When Si(100)-(2×1) with one H on each dimer atom and adsorbed HCHO (coverage 0.85 × 10¹⁴ cm⁻², molecular state) is calculated with r²SCAN+rVV10 (remark: at best metastable, as a reacted form is lower in r2SCAN+rVV10), the shortest nonbonded distance from adsorbate O to surface Si is 3.15 Å, the largest change in C-O bond length on adsorption is 0.005 Å and the largest change in C-H bond length on adsorption is -0.002 Å.